Calculated properties

Crystal & Space group & Theory & Remark & Highest zone-center phonon [cm⁻¹] \\
\hline
Li$_2$SbAs & P2$_1$/c & r2SCAN meta-GGA & without LO-TO splitting & 350 \\